Task: estimate the DD-PBE0 on HSE06 geometries result for boron incorporated on the silicon sublattice neighboring a copper interstitial in α-quartz SiO2 (charge -1, spin 1/2, about C2 symmetry, nucleus: Si with 4 O at 1.65 to 1.71 Å and 1 Cu at 2.34 Å, 2.34 Å from the atom with the most spin) (remark: this charge is never the stable one).
Answer: ∫(ρ↑ − ρ↓) dV over the atom's Voronoi cell 0.248 electrons

Q: What does DFT-r2SCAN give for an O atom (neighbours Ga at 1.82 Å (which has 4 O), Ga at 1.88 Å (4 O), In at 2.28 Å (6 O); 2.59 Å from the defect) at an O vacancy (charge 0; the missing O was bonded to 2 In and 1 Ga; nearest metals In at 1.7 Å, In at 2.1 Å, Ga at 2.4 Å, Ga at 3.1 Å and Ga at 3.4 Å) in a-InGaZnO4 (cooling rate 270 K/ps) (remark: not checked against measurements; a learned potential made the glass; the structure isn't a minimum in HSE06; with the core hole its sign may differ)?
A: The initial-state O 1s core-level shift (CLS) from the mean O binding energy in the defect-free film is 0.60 eV and the defect-induced initial-state shift in the O 1s binding energy of the same atom is 0.47 eV.

Task: estimate the transition-state theory on r2SCAN+rVV10 result for the reaction Ru(tmm)(CO)3 → Ru(tmm)(CO)2* + CO* (Ru(tmm)(CO)3 = tricarbonyl(trimethylenemethane)ruthenium) at a full inhibitor layer of ethanol (bound by EtOH → C2H5O* + ½ H2; 5.7 per nm²) on bare (0001) face of ruthenium (1.57 nm² cell, gas at 10 Pa) (remark: not checked against measurements; from a constrained structure, not a true saddle; the inhibitors move aside, over an unknown barrier; the top may be a constrained point on the way into the layer; with estimated vibrations).
Answer: log₁₀ of the Arrhenius prefactor for the surface reaction starting from the adsorbed state, in s⁻¹, at 250 °C 12.8 and log10 of the first-order rate constant for reaction of the adsorbed species, in s⁻¹, at 250 °C -6.6